Relaxed structures from a DFT study of interstitial H near the interface of amorphous La2O3 on amorphous HfO2

They can include metastable forms and reference structures, such as a clean host or a free molecule. Learned potentials proposed many of the starting structures, and made any amorphous part.

A periodic cell (HHf40La36O134, charge -2, net moment 1 μB), relaxed in r2SCAN:
211
Lattice="11 0 0 0 11 0 0 0 24.8596" pbc="T T T"
La 2.104 9.176 0.151
La 1.247 4.707 0.293
O 4.42 6.151 0.287
Hf 9.694 7.149 0.349
O 8.295 2.167 0.351
O 0.615 7.365 0.857
La 7.551 10.571 0.894
O 0.79 10.835 0.891
La 4.36 1.878 1.078
La 7.604 4.342 1.441
O 0.308 3.048 1.492
O 8.913 8.565 1.452
O 5.989 8.414 1.651
O 9.484 5.688 1.76
O 2.928 8.382 2.137
O 6.066 0.698 2.31
O 3.706 3.779 2.36
La 4.049 6.008 2.825
La 0.776 0.806 2.978
O 6.396 5.666 3.062
La 4.592 9.775 3.149
O 3.261 0.799 3.223
La 0.79 7.95 3.307
O 9.534 0.186 3.449
La 7.725 7.688 3.389
O 8.183 3.46 3.522
La 10.601 4.295 3.669
O 1.583 5.867 3.789
La 7.591 1.231 4.046
O 0.98 2.611 4.525
La 3.478 2.79 4.527
O 9.746 7.838 4.484
O 6.665 9.437 4.491
O 1.107 10 4.456
O 4.301 4.964 5.045
O 3.91 8.243 5.014
La 6.638 4.524 5.241
O 5.795 2.295 5.31
La 9.895 10.069 5.678
O 7.335 6.668 5.806
O 9.95 4.373 5.855
La 2.699 10.467 6.183
O 8.536 0.946 6.251
La 2.621 6.418 6.316
O 0.682 7.668 6.521
La 5.724 8.269 6.522
La 9.606 6.57 6.638
O 2.821 1.931 6.722
La 0.459 2.617 6.873
O 5.104 10.478 7.129
O 0.611 10.87 7.151
La 6.591 1.252 7.444
O 1.619 4.567 7.584
O 9.088 8.848 7.63
O 3.078 8.724 7.834
O 4.303 5.841 7.911
O 6.442 3.524 8.059
La 3.894 3.514 8.222
La 0.676 8.875 8.525
O 9.534 6.102 8.978
O 5.935 8.115 9.11
O 0.439 2.396 9.272
La 4.386 9.967 9.382
O 7.38 0.242 9.546
O 4.435 1.389 9.53
La 7.634 4.875 9.64
La 8.079 8.932 9.688
La 0.505 4.954 9.884
La 3.937 6.616 9.998
O 1.674 7.1 9.997
O 2.108 10.322 9.998
La 9.654 1.048 10.203
O 2.84 4.092 10.29
O 10.248 9.688 10.362
O 9.106 3.427 10.535
La 2.106 1.453 10.6
O 5.819 4.102 11.19
La 6.06 1.81 11.299
O 3.921 8.617 11.565
O 7.795 5.859 11.845
La 1.264 8.874 11.77
O 8.317 1.24 12.144
O 0.088 1.399 12.185
O 3.781 1.58 12.325
O 7.65 9.556 12.297
O 0.818 4.692 12.36
O 4.349 5.917 12.387
O 10.76 7.144 12.351
La 3.025 3.877 12.711
La 9.553 3.333 12.893
Hf 6.255 5.147 12.949
La 8.642 7.663 13.119
Hf 4.217 7.736 13.329
O 1.961 10.663 13.255
O 7.195 3.368 13.458
O 5.999 0.749 13.552
O 2.208 7.528 13.558
Hf 8.03 10.982 13.609
O 6.22 7.225 13.667
Hf 0.728 6.195 13.812
Hf 3.805 0.307 13.948
Hf 0.368 0.623 14.105
O 9.863 9.921 14.08
O 4.838 3.931 14.18
O 4.45 9.45 14.44
O 9.565 1.556 14.54
O 1.373 2.286 14.6
O 10.626 4.575 14.725
O 2.366 5.074 14.833
O 8.067 5.93 14.831
Hf 6.221 2.381 14.931
O 10.403 7.304 15.035
H 5.939 5.389 15.113
O 4.192 1.764 15.151
O 7.699 8.948 15.438
O 4.395 7.097 15.491
O 7.478 0.746 15.655
Hf 6.561 7.034 15.76
O 2.721 10.78 15.931
Hf 1.195 3.719 15.965
Hf 4.211 4.952 15.97
Hf 9.749 8.955 16.041
O 8.129 3.341 16.091
O 10.989 0.018 16.168
Hf 9.447 5.417 16.193
Hf 3.973 9.086 16.445
O 5.143 10.953 16.612
Hf 9.273 1.473 16.67
O 5.495 3.05 16.78
O 3 3.433 16.779
O 0.438 5.656 16.886
O 10.709 2.921 17.137
O 8.767 7.182 17.091
Hf 6.864 10.193 17.052
Hf 3.782 1.502 17.182
O 5.784 8.392 17.231
O 5.964 5.575 17.33
O 2.256 8.35 17.253
O 8.846 10.451 17.436
O 3.359 5.976 17.604
Hf 1.454 10.336 17.555
O 10.861 8.952 17.741
Hf 7.115 3.678 17.851
O 1.855 1.391 18.002
O 8.775 4.874 18.088
O 7.882 1.814 18.202
Hf 1.469 6.6 18.289
O 3.467 10.316 18.326
O 1.444 4.483 18.983
Hf 4.828 6.23 18.96
O 6.28 10.28 19.018
O 10.116 1.063 19.062
O 4.668 1.687 19.125
Hf 0.581 2.627 19.14
Hf 8.896 6.534 19.195
O 8.469 8.52 19.241
Hf 9.856 10.022 19.32
O 10.87 6.943 19.646
O 0.927 10.334 19.581
O 6.862 6.504 19.714
O 4.455 4.54 19.844
O 7.047 3.438 19.861
Hf 4.505 10.784 19.968
O 2.717 6.62 20.066
O 4.773 7.939 20.074
Hf 6.681 8.597 20.187
Hf 8.452 1.871 20.329
O 9.963 3.292 20.311
O 1.739 2.596 20.809
Hf 5.278 2.829 20.783
Hf 2.443 4.658 20.809
O 8.534 10.783 20.802
O 10.35 9.092 21.237
O 3.167 9.654 21.174
O 9.086 5.85 21.304
O 0.659 5.198 21.499
Hf 1.233 9.937 21.481
O 5.759 9.935 21.452
O 4.158 1.06 21.64
O 6.745 1.679 21.613
Hf 3.618 7.626 21.838
O 7.601 7.944 21.834
Hf 10.836 7.019 21.935
O 3.745 3.497 22.016
Hf 10.116 4.042 22.275
O 6.141 4.213 22.31
O 9.107 2.199 22.414
O 1.55 8.103 22.424
Hf 7.367 5.941 22.497
Hf 8.597 9.572 22.535
O 1.044 0.46 22.646
O 2.997 5.824 22.583
O 5.396 6.658 22.68
Hf 2.479 2.019 22.784
Hf 4.978 10.671 23.185
O 0.654 3.131 23.358
O 8.407 4.396 23.44
O 9.739 8.097 23.38
Hf 7.273 2.562 23.47
Hf 4.527 4.754 23.611
O 4.1 8.741 23.592
O 10.627 5.744 23.669
O 6.714 9.411 23.849
O 3.304 0.603 24.039
O 9.077 10.737 23.985
O 6.065 1.004 24.17
O 3.084 3.384 24.36
O 7.433 6.629 24.448
La 10.502 1.421 24.568
Hf 5.692 7.748 24.665
O 5.862 3.619 24.775

A periodic cell (HHf40La36O134, charge +1), relaxed in r2SCAN:
211
Lattice="11 0 0 0 11 0 0 0 24.8596" pbc="T T T"
La 1.96 9.266 0.055
O 8.258 2.226 0.346
O 4.438 6.206 0.309
Hf 9.636 7.175 0.309
La 1.156 4.83 0.438
O 0.537 7.51 0.818
La 7.628 10.616 0.907
O 0.692 10.897 0.868
La 4.454 1.975 1.111
La 7.53 4.422 1.393
O 8.832 8.575 1.423
O 0.29 3.01 1.53
O 9.525 5.627 1.622
O 5.897 8.628 1.578
O 2.881 8.635 2.03
O 6.057 0.613 2.32
O 4.351 3.741 2.528
La 4.051 6.048 2.786
O 1.57 5.634 2.933
La 0.788 0.783 2.969
O 6.434 5.855 3.008
O 3.27 0.875 3.144
La 4.569 9.811 3.212
La 0.861 7.888 3.254
O 9.459 0.196 3.398
La 7.749 7.798 3.394
O 8.096 3.494 3.473
La 10.555 4.216 3.582
La 7.578 1.254 4.076
O 9.818 7.76 4.401
O 1.112 9.961 4.431
O 1.017 2.609 4.497
La 3.486 2.792 4.552
O 6.682 9.494 4.57
O 3.926 8.166 4.914
La 6.555 4.609 5.032
O 4.179 5.068 5.008
O 5.813 2.397 5.514
La 9.906 10.019 5.644
O 10.026 4.305 5.826
O 7.36 6.642 5.759
O 8.626 0.931 6.239
La 2.678 10.386 6.206
La 2.759 6.359 6.529
O 0.752 7.495 6.467
La 5.75 8.238 6.486
La 9.63 6.475 6.597
O 2.804 1.789 6.662
La 0.454 2.543 6.843
O 5.083 10.392 7.118
O 0.61 10.721 7.146
La 6.657 1.091 7.445
O 1.703 4.433 7.635
O 9.15 8.761 7.586
O 3.157 8.488 7.79
O 4.479 5.526 8.01
La 3.866 3.271 8.276
La 0.659 8.737 8.5
O 6.505 2.952 8.844
O 9.574 6.016 8.938
O 5.976 7.975 9.081
O 0.495 2.235 9.257
La 4.387 9.795 9.377
O 7.398 0.024 9.51
O 4.282 1.168 9.549
La 8.12 8.771 9.644
La 7.714 4.777 9.74
La 0.551 4.824 9.88
O 2.114 10.152 9.946
La 4.014 6.453 10.032
O 1.737 6.97 9.975
La 9.646 0.949 10.175
O 10.265 9.613 10.338
O 2.931 3.955 10.373
O 9.365 3.483 10.566
La 2.087 1.283 10.685
La 6.031 1.718 11.075
O 5.967 3.979 11.451
O 3.945 8.507 11.554
La 1.331 8.765 11.723
O 7.894 5.886 11.862
O 8.266 1.297 12.087
O 0.034 1.272 12.197
O 3.803 1.582 12.332
O 7.678 9.6 12.327
O 0.949 4.644 12.412
O 4.473 5.859 12.405
O 10.774 7.099 12.363
La 3.182 3.861 12.773
La 9.712 3.26 12.857
Hf 6.44 5.129 13.032
La 8.672 7.727 13.118
O 1.991 10.668 13.172
Hf 4.248 7.674 13.331
Hf 8.009 0.07 13.588
O 5.959 0.728 13.593
O 2.241 7.465 13.57
O 6.251 7.218 13.735
O 7.37 3.362 13.758
Hf 0.742 6.157 13.805
Hf 3.789 0.31 13.962
Hf 0.376 0.539 14.108
O 9.843 9.919 14.126
O 4.394 9.42 14.417
O 9.579 1.524 14.544
O 5.143 4.293 14.511
O 1.28 2.276 14.591
O 10.602 4.601 14.741
O 2.379 5.045 14.881
O 7.895 5.859 14.887
O 4.038 1.968 15.029
Hf 6.06 2.314 14.953
O 10.324 7.29 15.044
H 8.043 3.558 15.133
O 4.457 7.064 15.508
O 7.628 9.029 15.454
O 7.483 0.889 15.689
Hf 6.588 7.171 15.803
O 2.677 10.829 15.877
Hf 1.136 3.699 15.95
O 8.338 3.51 16.098
Hf 4.083 4.969 16.115
Hf 9.701 8.978 16.068
O 10.975 0.031 16.197
Hf 9.454 5.539 16.199
O 5.112 0.075 16.421
Hf 3.94 9.105 16.411
Hf 9.345 1.452 16.665
O 5.539 2.928 16.865
O 2.935 3.453 16.871
O 0.424 5.689 16.909
Hf 6.819 10.32 17.031
O 8.65 7.261 17.051
Hf 3.745 1.53 17.193
O 10.737 2.903 17.182
O 5.919 5.569 17.217
O 2.233 8.386 17.219
O 5.748 8.499 17.246
O 8.815 10.495 17.435
Hf 1.442 10.35 17.554
O 3.332 6.072 17.66
O 10.834 8.962 17.737
Hf 7.112 3.739 17.907
O 1.848 1.385 18.038
O 8.771 4.951 18.087
O 7.983 1.94 18.175
O 3.505 10.362 18.239
Hf 1.426 6.637 18.334
O 1.427 4.545 19.024
Hf 4.814 6.284 18.994
O 6.243 10.394 18.972
O 10.135 1.071 19.146
O 4.587 1.732 19.143
Hf 0.585 2.666 19.183
Hf 8.874 6.57 19.244
O 8.463 8.552 19.224
Hf 9.857 10.038 19.34
O 6.825 6.548 19.635
O 0.945 10.312 19.564
O 10.849 7.012 19.667
O 7.001 3.473 19.854
O 4.426 4.586 19.856
Hf 4.459 10.836 19.951
O 2.715 6.679 20.103
O 4.763 7.998 20.076
Hf 6.665 8.679 20.133
Hf 8.453 1.897 20.345
O 9.948 3.343 20.306
Hf 5.229 2.876 20.809
O 8.467 10.8 20.77
O 1.728 2.641 20.855
Hf 2.419 4.713 20.852
O 3.157 9.703 21.173
O 9.052 5.903 21.287
O 10.334 9.172 21.252
O 5.747 10.012 21.398
O 0.629 5.259 21.496
Hf 1.222 9.995 21.485
O 6.709 1.722 21.616
O 4.125 1.107 21.659
O 7.541 7.986 21.779
Hf 10.816 7.075 21.947
Hf 3.607 7.689 21.853
O 3.713 3.538 22.07
Hf 10.118 4.085 22.281
O 6.101 4.291 22.271
O 9.092 2.236 22.392
O 1.53 8.172 22.436
Hf 7.334 5.985 22.486
Hf 8.538 9.62 22.525
O 2.974 5.893 22.598
O 1.086 0.485 22.705
O 5.364 6.736 22.687
Hf 2.457 2.076 22.869
Hf 4.989 10.758 23.119
O 9.66 8.122 23.345
O 0.65 3.179 23.365
O 8.385 4.435 23.411
Hf 7.259 2.604 23.46
Hf 4.485 4.814 23.627
O 4.113 8.869 23.647
O 10.605 5.806 23.656
O 6.701 9.478 23.827
O 9.08 10.788 23.946
O 3.361 0.624 24.126
O 6.064 1.017 24.197
O 7.406 6.662 24.44
O 3.064 3.474 24.46
La 10.468 1.505 24.577
Hf 5.689 7.805 24.645
O 5.859 3.661 24.706

A periodic cell (HHf40La36O134, charge +1), relaxed in r2SCAN:
211
Lattice="11 0 0 0 11 0 0 0 24.8596" pbc="T T T"
La 1.963 9.263 0.05
O 4.436 6.21 0.302
Hf 9.636 7.174 0.303
O 8.261 2.227 0.353
La 1.151 4.826 0.438
O 0.54 7.503 0.806
La 7.627 10.616 0.913
O 0.696 10.89 0.873
La 4.447 1.976 1.111
La 7.537 4.421 1.392
O 8.843 8.573 1.426
O 0.289 3.008 1.535
O 9.528 5.629 1.624
O 5.901 8.633 1.571
O 2.879 8.627 2.029
O 6.051 0.619 2.325
O 4.307 3.742 2.524
La 4.038 6.047 2.779
O 1.555 5.642 2.947
La 0.779 0.782 2.973
O 6.421 5.851 3
O 3.263 0.865 3.163
La 0.839 7.893 3.235
La 4.566 9.809 3.21
O 9.449 0.2 3.397
La 7.742 7.793 3.387
O 8.09 3.498 3.478
La 10.555 4.213 3.591
La 7.57 1.257 4.081
O 9.808 7.759 4.402
O 1.095 9.957 4.433
O 1.011 2.603 4.507
La 3.477 2.789 4.559
O 6.686 9.497 4.563
O 3.925 8.171 4.918
La 6.543 4.614 5.031
O 4.168 5.068 5.006
O 5.807 2.405 5.533
La 9.892 10.016 5.647
O 10.028 4.302 5.838
O 7.352 6.643 5.751
O 8.618 0.929 6.241
La 2.662 10.39 6.199
La 2.756 6.371 6.518
O 0.742 7.492 6.474
La 5.754 8.252 6.481
La 9.623 6.476 6.589
O 2.793 1.795 6.675
La 0.454 2.542 6.862
O 5.071 10.408 7.109
O 0.594 10.719 7.151
La 6.662 1.089 7.457
O 1.709 4.438 7.65
O 9.12 8.755 7.589
O 3.133 8.506 7.786
O 4.479 5.547 8
La 3.879 3.287 8.27
La 0.648 8.729 8.504
O 6.517 2.952 8.867
O 9.593 6.04 8.933
O 5.947 8.008 9.048
O 0.49 2.227 9.28
La 4.365 9.817 9.363
O 7.417 0.017 9.52
O 4.288 1.179 9.547
La 7.758 4.768 9.747
La 8.101 8.712 9.652
La 0.574 4.856 9.877
La 4.029 6.489 10.018
O 1.75 6.997 9.987
O 2.087 10.173 9.954
La 9.659 0.883 10.19
O 2.981 3.985 10.375
O 10.243 9.568 10.355
O 9.435 3.561 10.607
La 2.106 1.303 10.694
La 6.058 1.706 11.072
O 6.035 3.959 11.528
O 3.943 8.538 11.553
O 7.741 6.143 11.703
La 1.332 8.796 11.74
O 8.307 1.348 12.085
O 0.076 1.162 12.206
O 3.828 1.597 12.339
O 1.008 4.642 12.421
O 4.514 5.904 12.403
O 10.79 7.081 12.364
O 7.699 9.67 12.352
La 9.933 3.186 12.843
La 3.257 3.886 12.767
Hf 6.47 5.26 12.994
La 8.701 7.801 13.113
O 2.054 10.671 13.214
Hf 4.251 7.723 13.339
Hf 8.055 0.137 13.608
O 6.025 0.864 13.611
O 2.248 7.487 13.584
O 7.544 3.479 13.713
O 6.257 7.3 13.745
Hf 0.755 6.17 13.819
Hf 3.85 0.369 13.989
O 9.887 9.905 14.142
Hf 0.437 0.491 14.179
O 4.432 9.462 14.421
O 5.269 4.346 14.526
O 9.607 1.499 14.555
O 1.268 2.295 14.567
H 7.958 3.741 14.588
O 10.598 4.597 14.728
O 7.904 5.883 14.824
O 2.411 5.039 14.872
O 4.111 2.034 15.045
Hf 6.155 2.404 15.03
O 10.33 7.28 15.045
O 4.463 7.078 15.504
O 7.649 9.028 15.475
O 7.496 0.867 15.693
Hf 6.594 7.189 15.802
Hf 1.141 3.71 15.95
O 2.682 10.881 15.877
O 8.16 3.444 16.125
Hf 4.106 4.958 16.12
Hf 9.711 8.96 16.084
O 10.986 0.03 16.226
Hf 9.416 5.479 16.185
O 5.118 0.093 16.43
Hf 3.947 9.127 16.41
Hf 9.306 1.488 16.699
O 5.479 2.972 16.905
O 2.921 3.463 16.876
O 0.412 5.684 16.888
O 8.646 7.221 17.039
Hf 6.827 10.328 17.044
Hf 3.748 1.55 17.201
O 10.712 2.941 17.163
O 5.932 5.587 17.219
O 2.239 8.398 17.199
O 5.749 8.511 17.24
O 8.824 10.485 17.436
O 3.336 6.066 17.646
Hf 1.446 10.356 17.568
O 10.845 8.946 17.755
Hf 7.12 3.733 17.895
O 1.843 1.402 18.037
O 8.788 4.937 18.099
O 7.901 1.877 18.204
O 3.504 10.368 18.239
Hf 1.419 6.63 18.316
O 1.423 4.55 19.015
Hf 4.818 6.282 18.987
O 6.242 10.385 18.983
O 10.111 1.092 19.086
O 4.588 1.73 19.151
Hf 0.582 2.672 19.177
Hf 8.879 6.566 19.236
O 8.46 8.551 19.211
Hf 9.845 10.053 19.33
O 6.829 6.544 19.644
O 0.927 10.354 19.569
O 10.854 6.993 19.66
O 4.435 4.584 19.85
O 7.027 3.468 19.88
Hf 4.46 10.833 19.955
O 2.716 6.676 20.088
O 4.766 7.995 20.069
Hf 6.669 8.671 20.137
Hf 8.44 1.901 20.347
O 9.951 3.331 20.314
O 1.724 2.643 20.848
Hf 5.243 2.878 20.808
Hf 2.423 4.713 20.843
O 8.48 10.804 20.774
O 3.145 9.694 21.15
O 10.335 9.159 21.238
O 9.056 5.9 21.286
O 5.74 10 21.403
O 0.634 5.251 21.498
Hf 1.216 9.993 21.481
O 6.702 1.707 21.634
O 4.122 1.101 21.662
Hf 3.609 7.692 21.844
O 7.553 7.987 21.781
Hf 10.82 7.069 21.94
O 3.714 3.535 22.062
Hf 10.117 4.081 22.284
O 6.1 4.289 22.279
O 9.088 2.236 22.404
O 1.533 8.168 22.431
Hf 7.336 5.982 22.481
Hf 8.548 9.618 22.527
O 2.982 5.893 22.585
O 1.089 0.478 22.707
O 5.369 6.741 22.682
Hf 2.459 2.075 22.863
Hf 4.996 10.765 23.122
O 9.677 8.127 23.344
O 0.649 3.174 23.366
O 8.383 4.436 23.415
Hf 7.259 2.603 23.468
Hf 4.484 4.813 23.624
O 4.115 8.875 23.64
O 10.604 5.802 23.655
O 6.708 9.48 23.826
O 9.083 10.784 23.953
O 3.363 0.627 24.128
O 6.066 1.018 24.213
O 7.412 6.668 24.435
O 3.062 3.475 24.453
La 10.47 1.501 24.58
Hf 5.692 7.808 24.637
O 5.856 3.663 24.714

A periodic cell (HHf40La36O134, net moment 1 μB), relaxed in r2SCAN:
211
Lattice="11 0 0 0 11 0 0 0 24.8596" pbc="T T T"
La 1.979 9.168 0.097
La 1.232 4.705 0.311
O 4.431 6.163 0.294
O 8.279 2.172 0.365
Hf 9.677 7.122 0.352
O 0.595 7.36 0.871
La 7.615 10.555 0.916
O 0.714 10.829 0.875
La 4.368 1.95 1.099
O 8.872 8.528 1.45
O 0.317 3.034 1.497
La 7.584 4.362 1.464
O 5.908 8.572 1.588
O 9.499 5.641 1.732
O 2.9 8.554 2.065
O 6.009 0.605 2.257
O 3.711 3.811 2.357
La 4.039 6.014 2.841
La 0.754 0.801 2.967
O 6.376 5.716 3.05
O 3.246 0.844 3.12
La 4.561 9.796 3.234
La 0.797 7.973 3.336
O 9.485 0.154 3.399
La 7.695 7.711 3.415
O 8.156 3.475 3.541
La 10.595 4.286 3.677
O 1.579 5.877 3.775
La 7.564 1.236 4.008
O 0.964 2.591 4.535
La 3.45 2.782 4.53
O 9.732 7.848 4.465
O 6.61 9.424 4.514
O 1.103 10.032 4.479
O 4.279 4.948 5.034
O 3.866 8.211 4.995
O 5.757 2.258 5.257
La 6.601 4.509 5.291
La 9.87 10.079 5.687
O 7.323 6.664 5.814
O 9.997 4.378 5.869
O 8.48 0.923 6.197
La 2.651 10.464 6.242
La 2.599 6.401 6.309
O 0.679 7.689 6.497
La 9.605 6.574 6.62
La 5.676 8.232 6.552
O 2.819 1.931 6.739
La 0.471 2.629 6.9
O 5.061 10.465 7.121
O 0.564 10.88 7.189
La 6.556 1.233 7.41
O 1.657 4.563 7.631
O 9.098 8.838 7.652
O 6.463 3.552 7.906
O 4.334 5.854 7.867
O 3.069 8.697 7.861
La 3.899 3.516 8.248
La 0.644 8.849 8.539
O 9.589 6.037 8.943
O 5.911 8.135 9.098
O 0.445 2.406 9.313
La 4.364 9.995 9.39
O 7.386 0.242 9.537
O 4.469 1.4 9.531
La 7.676 4.829 9.539
La 8.053 8.928 9.694
La 0.551 4.957 9.903
La 3.956 6.662 9.942
O 1.676 7.105 10.007
O 2.082 10.343 10.001
La 9.683 0.999 10.184
O 2.853 4.057 10.34
O 10.232 9.629 10.398
O 9.021 3.339 10.545
La 2.115 1.473 10.663
O 5.843 4.11 11.082
La 6.127 1.787 11.289
O 3.917 8.623 11.566
O 7.819 5.929 11.738
La 1.292 8.867 11.767
O 8.347 1.173 12.153
O 0.086 1.369 12.199
O 3.83 1.645 12.347
O 4.389 5.929 12.289
O 10.775 7.11 12.348
O 7.626 9.531 12.33
O 0.886 4.654 12.4
La 3.109 3.93 12.748
Hf 6.308 5.145 12.78
La 9.572 3.255 12.88
La 8.659 7.661 13.092
O 2.016 10.702 13.225
O 7.141 3.312 13.335
Hf 4.226 7.714 13.312
O 6.001 0.741 13.579
O 2.225 7.483 13.56
Hf 8.022 10.961 13.636
O 6.217 7.165 13.682
Hf 0.724 6.173 13.808
Hf 3.845 0.357 13.972
Hf 0.395 0.588 14.111
O 9.865 9.885 14.113
O 5.047 4.353 14.37
O 4.418 9.442 14.421
O 9.584 1.52 14.545
O 1.356 2.272 14.61
O 10.599 4.563 14.726
O 7.939 5.864 14.846
Hf 6.222 2.429 14.947
O 2.357 5.057 14.876
O 10.332 7.251 15.025
O 4.178 1.961 15.067
H 6.88 4.337 15.449
O 7.649 8.98 15.428
O 4.454 7.067 15.483
O 7.481 0.807 15.669
Hf 6.572 7.138 15.755
O 2.729 10.861 15.91
Hf 1.139 3.701 15.951
O 8.265 3.332 16.123
Hf 4.105 4.932 16.089
Hf 9.727 8.93 16.057
O 0.002 0.018 16.182
Hf 9.425 5.436 16.183
Hf 3.962 9.102 16.414
O 5.13 0.02 16.502
Hf 9.314 1.449 16.674
O 2.932 3.439 16.848
O 5.481 2.984 16.864
O 0.403 5.669 16.906
Hf 6.843 10.271 17.048
O 8.694 7.205 17.052
Hf 3.776 1.522 17.171
O 10.733 2.896 17.174
O 5.922 5.585 17.196
O 2.239 8.373 17.184
O 5.773 8.456 17.226
O 8.844 10.438 17.42
Hf 1.456 10.341 17.548
O 3.334 6.044 17.637
O 10.859 8.927 17.735
Hf 7.138 3.656 17.85
O 1.871 1.37 18.047
O 8.767 4.902 18.082
O 7.901 1.805 18.202
Hf 1.431 6.621 18.306
O 3.498 10.301 18.276
O 1.435 4.512 19.008
Hf 4.836 6.258 18.961
O 6.261 10.326 18.994
O 10.129 1.047 19.095
O 4.623 1.69 19.14
Hf 0.595 2.632 19.162
Hf 8.889 6.536 19.21
O 8.474 8.52 19.227
Hf 9.864 10.011 19.325
O 6.846 6.521 19.633
O 0.943 10.295 19.569
O 10.861 6.964 19.664
O 7.042 3.435 19.847
O 4.459 4.564 19.832
Hf 4.479 10.792 19.948
O 2.716 6.649 20.094
O 4.78 7.951 20.079
Hf 6.684 8.626 20.155
Hf 8.451 1.858 20.343
O 9.958 3.29 20.311
O 1.74 2.606 20.838
Hf 5.271 2.847 20.779
Hf 2.439 4.68 20.824
O 8.504 10.764 20.788
O 3.17 9.657 21.18
O 9.069 5.856 21.292
O 10.347 9.112 21.251
O 5.757 9.959 21.414
O 0.651 5.209 21.504
Hf 1.234 9.941 21.481
O 6.724 1.688 21.622
O 4.139 1.062 21.658
O 7.576 7.943 21.803
Hf 10.828 7.023 21.944
Hf 3.62 7.643 21.85
O 3.745 3.508 22.02
Hf 10.117 4.038 22.274
O 6.134 4.24 22.3
O 9.1 2.193 22.412
O 1.546 8.117 22.438
Hf 7.366 5.944 22.508
Hf 8.579 9.568 22.535
O 2.992 5.843 22.598
O 1.09 0.446 22.681
O 5.388 6.684 22.685
Hf 2.494 2.014 22.808
Hf 5 10.705 23.129
O 0.66 3.132 23.356
O 8.406 4.392 23.432
O 9.714 8.086 23.38
Hf 7.266 2.564 23.486
Hf 4.522 4.77 23.611
O 10.618 5.745 23.666
O 4.12 8.813 23.657
O 6.706 9.432 23.841
O 9.083 10.741 23.966
O 3.364 0.572 24.125
O 6.063 0.986 24.19
O 3.086 3.386 24.363
O 7.43 6.624 24.456
La 10.486 1.442 24.567
Hf 5.696 7.747 24.659
O 5.861 3.63 24.765
